First-principles data

Calculations on a neutral Cu-on-Pt antisite in PtPd4Cu3 [Pmma] (32-atom cell, from the pure elements) with r2SCAN yield a defect formation energy of -0.1 eV.
Calculations on a neutral C interstitial in Y2PtGa8 [P4/mmm] (44-atom cell, from the pure elements) with SevenNet-0 (machine-learned potential) yield a defect formation energy of 1.5 eV.
Calculations on a neutral Mg vacancy in Mg2Pt5Cu [I4/mmm] (32-atom cell, μi = μi(pure element)) with PET-OMAD-S (machine-learned potential) yield a defect formation energy of 3.1 eV.
With r2SCAN, we obtain for a neutral Si antisite on the Ni site in Sr2NiSi3 [Pmm2] (24-atom cell, μi = μi(pure element)) a defect formation energy of 0.5 eV.
With r2SCAN, we obtain for a neutral Pd antisite on the Te site (site 3 of 3) in Pt3PdTe8 [C2/m] (36-atom cell, μi = μi(pure element)) (remark: doubtful: the cell, or its vacuum, may be too small for this result) a defect formation energy of 0.8 eV.
Calculations on a neutral Al vacancy (site 2 of 4) in Hf3NbAl8 [R3m] (48-atom cell, μi = μi(pure element)) with SG4 (remark: doubtful: it includes the strain energy of another functional's geometry) yield a defect formation energy of 1.2 eV.
Calculations on a neutral Zn antisite on the Zr site in Zr4ZnGa [P4/mcc] (24-atom cell, μi = μi(pure element)) with r2SCAN yield a defect formation energy of 0.9 eV.
Calculations on a neutral Fe vacancy (site 1 of 3) in Fe14CoPt [Pm-3m] (32-atom cell, μi = μi(pure element)) with GAM (remark: doubtful: it includes the strain energy of another functional's geometry) yield a defect formation energy of 2.7 eV.